Simulation summary

When baddeleyite-type TiO2 in P21/c is calculated with PBEsol, the mean bond length between the Ti site and its 7 nearest neighbours is 2.016 angstrom.
We ran PBEsol on TiZrO4 in Pc and found that its mean bond length between the Ti site and its 7 nearest neighbours is 2.128 angstrom.
We ran PBEsol on Ti$_2$CoCu in Pm and found that its mean bond length between the Ti site and its 7 nearest neighbours is 2.580 angstrom.